{"compound": "gaseous TiCp(NH2)3", "system": "name: triamido(cyclopentadienyl)titanium", "method": "binary-encounter-Bethe (BEB) theory on G0W0 levels//ωB97X-D3(BJ)", "remark": "not checked against measurements", "maximum total electron-impact ionization cross section [Å²]": 25.7, "electron energy at the peak of the ionisation cross section [eV]": 73}
{"compound": "a-InGaZnO (In:Ga:Zn = 5:1:3)", "system": "O atom (bonded to 2 In and 2 Zn; 3.32 Å from the defect) at an O vacancy with one H 2.4 Å away (charge -1; as H on metal; the missing O was bonded to 2 In, 1 Ga and 1 Zn; the metals nearest to the vacant site are In at 1.5 Å, In at 1.8 Å, Zn at 2.6 Å, Ga at 2.9 Å and Zn at 3.7 Å)", "method": "HSE06 on r2SCAN geometries", "remark": "such values missed their lab check; a learned potential made the glass; it may ionize in a larger cell; metals trap two of the electrons, and in HSE06 such forms are almost never as stable as charge +1", "¹⁷O quadrupolar coupling constant C_Q [MHz]": -2.41}
{"compound": "amorphous-phase InGaZnO4", "system": "Zn atom (bonded to 4 O; 2.73 Å from the defect) at an O vacancy holding one H (charge -1; as H on metal; the missing O was bonded to 3 In and 1 Zn; nearest metals In at 1.7 Å, Zn at 1.7 Å, In at 2.1 Å, In at 2.5 Å and Ga at 3.6 Å)", "method": "r2SCAN meta-GGA", "remark": "not checked against measurements; a learned potential made the glass; it may ionize in a larger cell; metals trap two of the electrons, and in HSE06 such forms are almost never as stable as charge +1; without the cell's charged background, about 0.2 eV higher per unit of positive charge; with the core hole its sign may differ", "Zn 1s binding energy shift without final-state effects, relative to the Zn average in the defect-free film [eV]": -0.40, "defect-induced initial-state shift in the Zn 1s binding energy of the same atom [eV]": -0.04}
{"compound": "anatase TiO2(001) fluorinated with 4.7 terminal F nm⁻², with 4.7 O nm⁻² each exchanged for 2 F", "system": "1.28 nm² cell", "method": "r2SCAN+rVV10", "remark": "a rebuilt layer, which a real surface needn't reach", "vacuum potential energy step change from the unmodified surface, relative to the deep-slab potential [eV]": 0.59}
{"compound": "bare β-Si3N4(10-10)", "system": "surface N atom (bonded to 3 Si, and to Hf of the adsorbate; 0.3 Å above the adsorbate-free surface's top heavy atom) beside intact adsorbed Hf(NMe2)4, coverage 0.76 per nm²", "method": "PBEsol ΔSCF on r2SCAN+rVV10 geometries", "remark": "its lab check passed, but had no case like this; at best metastable, as a reacted form is lower; a bond of the surface opens", "binding energy Eb of the nitrogen 1s level with respect to the vacuum level of the surface without adsorbates (calibrated to one measured line) [eV]": 404.27, "binding energy offset of the nitrogen 1s photoemission peak from the substrate's own peak [eV]": 0.61}
{"compound": "the transition state of the gas-phase oxidative addition CoH(PF3)3 + H2 → CoH3(PF3)3", "system": "singlet path, step 2 of 2", "method": "ωB97X-D3(BJ)", "modulus of the imaginary frequency ω‡ [cm-1]": 580, "Hirshfeld charge of the first reactant fragment [e]": 0.02}
{"compound": "reaction Si3H8* → SiH3SiH2SiH2* + H* on Si-terminated TaSi2(10-12) precovered with 3.9 N(CH3)2 per nm²", "system": "1.53 nm² cell", "method": "optB88-vdW//rev-vdW-DF2", "remark": "the same calculation in rev-vdW-DF2 missed its lab check on clean surfaces' barriers; the surface itself rearranges; the layer rearranges into a higher form than its reference, and a lower one may exist; an adsorbed state may be short-lived", "reverse reaction barrier with respect to separately adsorbed products [eV]": 0.90}
{"compound": "gaseous HfMe(NMe2)", "system": "name: (dimethylamido)(methyl)hafnium", "method": "G0W0@ωB97X-D3(BJ)//ωB97X-D3(BJ)", "remark": "not checked against measurements; the spin-orbit correction may lower a closed shell slightly too much", "BE of occupied level 1 (levels counted from the highest, degeneracies grouped) [eV]": 6.2, "BE of occupied level 2 (levels counted from the highest, degeneracies grouped) [eV]": 8.9, "BE of occupied level 3 (levels counted from the highest, degeneracies grouped) [eV]": 9.8, "BE of occupied level 4 (levels counted from the highest, degeneracies grouped) [eV]": 11.6, "BE of occupied level 5 (levels counted from the highest, degeneracies grouped) [eV]": 13.4, "BE of occupied level 6 (levels counted from the highest, degeneracies grouped) [eV]": 13.6}
{"compound": "conversion of 8 Ti(CH3)Cl3 and 2 SiH4 gas molecules into one formula unit of solid TiSi2 plus 3 TiCl4, 4 TiCl3 and 8 CH4 in the gas phase", "method": "rev-vdW-DF2", "remark": "this method missed its lab check, putting depositions too far uphill", "ΔE_rxn (electronic) [eV]": -3.72, "reaction free energy at 200 °C with each gas at 1 bar [eV]": -5.57, "reaction free energy at 300 °C with each gas at 1 bar [eV]": -6.07, "reaction free energy at 400 °C with each gas at 1 bar [eV]": -6.54}
{"compound": "vitreous TiSi2O6", "system": "reaction Ti-O + NH3 → Ti-NH2 + H-O of one molecule with one Ti-O bond, at one 1.93 Å bond picked as typical, with the attacked Ti bonded to 5 O, and the leaving O to 3 Ti at angles of 92° and 128° to the bond", "method": "r2SCAN+rVV10", "remark": "a learned potential made the glass; other bonds change too", "change in zero-point energy on forming the prereaction complex from the gas-phase molecule and the empty glass [eV]": 0.14, "ZPE of the transition state minus that of the free gas and the empty glass [eV]": 0.04, "ZPE-corrected minus uncorrected reaction energy (both measured from the free gas and the empty glass) [eV]": 0.10}
{"compound": "a-SiO2 with 4.1 surface OH sites per nm²", "system": "band of the Si-O stretch of O bonded to Hf and Si (the lower in wavenumber of 2 such; one mode per cell) at the reacting site after the step O-H* + O-Hf(OH)3* → (O)2Hf(OH)2* + H2O (earlier: HfCl4 binds at O-H and loses Cl as HCl, then H2O replaces the grafted group's Cl with OH, releasing HCl (three times)), 1.5 nm² cell", "method": "GGA-PBEsol", "remark": "such values missed their lab check in r2SCAN+rVV10; one small patch, and a learned potential made the glass; the product may have lower forms", "harm. freq. [cm-1]": 965}
{"compound": "intermediate 1 for oxidative attack of Br2 on the In-P bond of In(OH)2(H2O)-PH2 (InP model cluster) in aqueous solution", "system": "3 further explicit waters, etchant at 1 mol/L, multistep oxidation; at this point: with the bond whole and no new group other than water on the metal after the oxidant has split", "method": "ωB97M-V/SMD//B3LYP-D4", "In-P Wiberg bond order (bond to the leaving group)": 0.28, "central In atomic charge (IAO) [e]": 1.54, "IAO charge on the leaving P [e]": 0.35}
{"compound": "Mg diffusion along the coincidence interface of Rh(111) with Ti-terminated TiN(111)", "system": "matched at 16:13 surface cells, rotated by 13.9°, TiN strained by -0.4% and -0.4%", "method": "r2SCAN meta-GGA", "remark": "this method missed its lab check; an idealized interface", "relative energy of substitutional Mg, referenced to the most stable Mg state there [eV]": 0.00}
{"compound": "a-InGaO (In:Ga = 3:1)", "system": "H atom (of a hydroxyl; nearest O at 0.991 and 1.64 Å; its O has Ga at 1.88 Å (which has 5 O), In at 2.16 Å (6 O), In at 2.63 Å (6 O)) at interstitial H (charge -1; as a hydroxyl; nearest metals Ga at 2.3 Å, Ga at 2.4 Å, In at 2.8 Å, In at 3.0 Å and In at 3.1 Å)", "method": "HSE06 on r2SCAN geometries", "remark": "such values missed their lab check, which had only other elements; a learned potential made the glass; it may ionize in a larger cell; metals trap two of the electrons, and in HSE06 such forms are almost never as stable as charge +1", "C_Q (e²qQ/h) of ²H [MHz]": 0.209, "quadrupolar asymmetry parameter ηQ": 0.09}
{"compound": "4H-SiC(0001) surface functionalized with one OH at each top-layer Si site", "system": "surface O atom (bonded to Si, and to Ti of the adsorbate; level with the adsorbate-free surface's top heavy atom) beside the adsorbed product of the step O-H* + Ti(NMe2)4 → O-Ti(NMe2)3* + HNMe2, coverage 1.02 per nm²", "method": "HSE06 ΔSCF on r2SCAN+rVV10 geometries", "remark": "its lab check passed, but had no case like this; an idealized termination; the product may have lower forms", "binding energy Eb of the oxygen 1s level with respect to the vacuum level of the surface without adsorbates (calibrated to one measured line) [eV]": 535.09}
{"compound": "platinum at the Σ9 (221)[1-10] symmetric tilt grain boundary in bcc molybdenum", "system": "most stable site, one solute atom per 0.89 nm²", "method": "r2SCAN meta-GGA", "nearest Mo neighbor distance of the Pt solute [Å]": 2.57, "Pt solute charge from Bader analysis [e]": -1.42, "site volume of the Pt solute from Voronoi tessellation [Å³]": 16.3}
{"compound": "gaseous CoCp(CO)(SMe2)", "system": "name: carbonyl(cyclopentadienyl)(dimethyl sulfide)cobalt", "method": "PBE0-D3(BJ)//ωB97X-D3(BJ)", "remark": "not checked against measurements", "VDE of the anion (dissociated into weakly bound fragments) [eV]": 1.46}
{"compound": "beta-gallia", "system": "Fe-H pair (Fe(Ga)–H(i)), on the Ga site with 6 O neighbours at a mean 2.00 Å, net spin 4 μB at charge +2 and 5 μB at charge +1", "method": "HSE06 hybrid DFT", "remark": "the pair isn't bound at some charges", "(2+/1+) defect level above the top of the valence band [eV]": 0.32, "(2+/1+) defect level below the bottom of the conduction band [eV]": 3.89}
{"compound": "platinum dialuminide", "space_group": "Fm-3m, No. 225", "system": "isolated [110] nanowire with a diameter of 0.56 nm, made, 6 atoms per repeat, as Al4Pt2", "method": "r2SCAN meta-GGA", "remark": "partly reconstructed from the ideal cut", "mean change in bond length after relaxation, relative to the as-cut structure [%]": -3.3, "maximum internuclear distance across the wire [Å]": 5.0}
{"compound": "wurtzite cadmium selenide", "space_group": "P6_3mc, No. 186", "system": "Au substitutional on Cd (AuCd)", "method": "DD-RSH-CAM", "remark": "this charge state isn't settled", "Au–Se nearest-neighbour bond length for charge +2 [Å]": 2.43, "Δr(Au) from the lattice site, q = +2 [Å]": 1.11, "Au–Se nearest-neighbour bond length for charge -1 [Å]": 2.61, "Δr(Au) from the lattice site, q = -1 [Å]": 0.06}
{"compound": "reaction AlCpI2* → AlCpI* + I* on Al/Co-terminated CoAl(110)", "method": "harmonic transition-state theory on r2SCAN+rVV10//rev-vdW-DF2", "remark": "the same calculation in rev-vdW-DF2 missed its lab check on barriers; a bond is so stretched that an adsorbate may be little more than its pieces; an adsorbate's ring lies on the surface, and has nearly left its metal; close to its periodic image, so may depend on the cell's size; the slab's lower magnetic state isn't used", "lg(k_fwd/s⁻¹) at 200 °C": 6.6, "lg(k_fwd/s⁻¹) at 300 °C": 7.6, "lg(k_fwd/s⁻¹) at 400 °C": 8.3}
{"compound": "aqueous conversion of [Sn(C2H7O7P2)(H2O)4]⁺ (roughly square pyramidal, singlet, ligand bound by 1 phosphoryl O, protonated at alcohol O and phosphoryl O ×3) to [Sn(C2H7O7P2)(H2O)2]⁺ (seesaw, singlet, ligand bound by 2 phosphoryl O, protonated at alcohol O and phosphoryl O ×3)", "system": "balanced by liquid water; ligand, in any protonation state: 1-hydroxyethane-1,1-diphosphonate", "method": "ωB97M-V/SMD//B3LYP-D4 with no outer waters", "remark": "not checked against measurements", "ΔG° at 25 °C [kJ mol⁻¹]": -14.9}
{"compound": "near-interfacial oxygen vacancy in the Al2O3/Al0.25Ga0.75N(0001) system", "system": "1.1 Å into the amorphous Al2O3 from interface 1, the Ga face, (0001), of Al0.25Ga0.75N against Al2O3, total charge 0, reaction: the O vacancy + H2 → 2 H on its cations", "method": "RPBE", "remark": "one path at one site in one model; not checked against measurements", "FS energy referenced to the separated reactants, neutral site and gas-phase H2 [eV]": -0.35}
{"compound": "monoclinic hafnium dioxide", "space_group": "P2_1/c, No. 14", "system": "Mg-Y pair (MgHf–YHf), charge 0, spin 1/2, about C1 symmetry", "method": "PBEsol on HSE06 geometries", "total hafnium spin population [electrons]": -0.01, "total magnesium spin population [electrons]": 0.00, "total oxygen spin population [electrons]": 1.01, "total yttrium spin population [electrons]": 0.00}
{"compound": "gallium(III) phosphide", "space_group": "F-43m, No. 216", "system": "cleavage fracture on (111) planes, cut between atomic planes 2.36 Å apart, with Ga outermost on one side and P on the other", "method": "r2SCAN meta-GGA", "areal density of broken bonds [per nm²]": 7.8, "longitudinal elastic constant normal to the plane [GPa]": 186}
{"compound": "gaseous H2CN", "system": "name: methaniminyl radical", "method": "binary-encounter-Bethe (BEB) theory on G0W0 levels//ωB97X-D3(BJ)", "remark": "not checked against measurements", "Maxwell-averaged electron ionisation rate coefficient ⟨σv⟩ at Te = 2 eV [m³/s]": 5.3e-17, "Maxwell-averaged electron ionisation rate coefficient ⟨σv⟩ at Te = 3 eV [m³/s]": 5.4e-16, "Maxwell-averaged electron ionisation rate coefficient ⟨σv⟩ at Te = 5 eV [m³/s]": 4.3e-15, "Maxwell-averaged electron ionisation rate coefficient ⟨σv⟩ at Te = 10 eV [m³/s]": 2.6e-14}
{"compound": "amorphous In-Zn oxide (In:Zn = 2:1)", "system": "O atom (of a hydroxyl; neighbours Zn at 1.93 Å (which has 4 O), Zn at 2.19 Å (5 O), In at 2.44 Å (6 O); H at 0.986 Å; 0.99 Å from the defect) at interstitial H (charge -1; as a hydroxyl; nearest metals Zn at 2.5 Å, Zn at 2.6 Å, In at 2.7 Å, In at 2.8 Å and In at 2.9 Å)", "method": "r2SCAN meta-GGA", "remark": "not checked against measurements; a learned potential made the glass; metals trap two of the electrons, and in HSE06 such forms are almost never as stable as charge +1; includes a lasting rearrangement of the glass; without the cell's charged background, about 0.2 eV higher per unit of positive charge; with the core hole its sign may differ", "O 1s binding energy shift without final-state effects, relative to the O average in the defect-free film [eV]": -0.22, "defect-induced initial-state shift in the O 1s binding energy of the same atom [eV]": -0.95}
{"compound": "boron nitride", "space_group": "F-43m, No. 216", "system": "Be-C pair (BeB–CN), charge -1, spin 1/2, about C3v symmetry", "method": "r2SCAN on HSE06 geometries", "total boron spin population [electrons]": 0.03, "total beryllium spin population [electrons]": 0.14, "total carbon spin population [electrons]": 0.56, "total nitrogen spin population [electrons]": 0.28}
{"compound": "wurtzite aluminum nitride", "space_group": "P6_3mc, No. 186", "system": "Y-Y pair (YAl–YAl), charge -1, spin 1/2, about Cs symmetry, nucleus: Al with 4 N at 1.79 to 1.92 Å, 3.28 Å from the atom with the most spin", "method": "DD-PBE0 on HSE06 geometries", "Voronoi spin population of the atom [electrons]": 0.004}
{"compound": "Co on the Ni site at the coincidence interface between NiAl(110) and O-terminated α-quartz SiO2(0001)", "system": "substituting on the most compressed Ni site, one solute atom per 1.74 nm², matched at 15:8 surface cells, rotated by 30°, SiO2 strained by 2.9% and 0.8%", "method": "r2SCAN meta-GGA", "remark": "not checked against measurements; an idealized interface, with no sites tried inside the SiO2; the partner has distorted", "bulk-to-segregation-site energy difference for the solute, substitutional in bulk NiAl as reference (negative = exothermic segregation) [eV]": -0.11}
{"compound": "the reaction NiCp(NO)* → Ni(cyclo[CCHCHCHCH])(NO)* + H* on Ni/Si-terminated NiSi(111) precovered with 5.2 Cl per nm²", "system": "1.16 nm² cell", "method": "harmonic transition-state theory on RPBE//rev-vdW-DF2", "remark": "the layer rearranges into a higher form than its reference, and a lower one may exist; the barrier may be too high, as the path starts above the reactants' lowest state; the search may have missed a lower arrangement of the layer; may be too fast, as any rise to the separated fragments isn't counted; the reactant is unbound in this method, so this means little", "lg(k_fwd/s⁻¹) at 200 °C": -10.0, "lg(k_fwd/s⁻¹) at 300 °C": -5.9, "lg(k_fwd/s⁻¹) at 400 °C": -3.0}
{"compound": "a-InGaZnO (In:Ga:Zn = 1:3:6)", "system": "O atom (bonded to 1 Ga and 3 Zn at 1.82 to 2.41 Å), defect-free, quenched sample 8", "method": "r2SCAN meta-GGA", "remark": "such values missed their lab check; a learned potential made the glass", "¹⁷O quadrupolar coupling constant C_Q [MHz]": 3.57, "quadrupolar asymmetry parameter ηQ": 0.76}